Simulation summary

Within DFT-PBEsol, triclinic Cd2Zn3Hg3S6Se2 in P1, #1 is found to have an average distance from Hg to its 4 nearest neighbors of 2.574 angstrom.